First-principles data

formula  space group  system  lab value  functional  remark  surface energy [J/m2]
ordered Al0.5Ga0.5N  P-4m2, #115  (100) facet, 4.7 Å thin film  -  r2SCAN+D3(BJ)  -  2.59
CaMg2Sb2  P-3m1  (10-11) surface, 10.6 Å film  -  GGA-PBE  doubtful: it includes the strain energy of another functional's geometry  0.70
scandium aluminate  C2/m, #12  (001) facet, 12.8 Å thin film  -  GGA-PBE  -  0.91
zinc-blende hafnium carbide  -  (110) facet, 14.1 Å thin film  HfC (phase not stated): mean surface energy = 2.13 J/m² (1723 K, multiphase equilibrium)  LDA  doubtful: it includes the strain energy of another functional's geometry  2.35
lithium thiogallate  Pna2_1, #33  (010) facet, 7.9 Å thin film  -  optB88-vdW  doubtful: it includes the strain energy of another functional's geometry  0.63
Li2Au5  C2/m, #12  (100) facet, 4.7 Å thin film  -  PET-OMAD-S (machine-learned potential)  -  0.88
beta-TaNO  P21/c  (001) surface, 5.2 Å film  -  TPSS  doubtful: it includes the strain energy of another functional's geometry  1.55
TiGeSi  Fdd2, #43  (100) facet, 3.7 Å thin film  -  BLYP  doubtful: it includes the strain energy of another functional's geometry  0.94
InGaO3  R3c  (11-20) surface, 10.5 Å film  -  MACE-MPA-0 (machine-learned potential)  -  1.08
D019 Ni3Sn  -  (0001) facet, 8.4 Å thin film  -  SevenNet-0 (machine-learned potential)  -  1.21
GeSiO4  P-421m  (001) surface, 11.2 Å film  -  revPBE  doubtful: it includes the strain energy of another functional's geometry  2.06
IrGa3  P4_2/mnm, #136  (100) facet, 9.7 Å thin film  -  GGA-PBEsol  -  1.61
HfTa2C3  Cmcm, #63  (001) facet, 6.7 Å thin film  -  GGA-PBEsol  -  1.78
MnCoP  Pnma, #62  (010) facet, 3.4 Å thin film  -  LDA  doubtful: it includes the strain energy of another functional's geometry  2.89
FeTeS  Pmn2_1, #31  (010) facet, 4.9 Å thin film  -  r²SCAN  doubtful  1.01
YAl2N3  Cmc2_1, #36  (110) facet, 5.0 Å thin film  -  LDA  doubtful: it includes the strain energy of another functional's geometry  1.86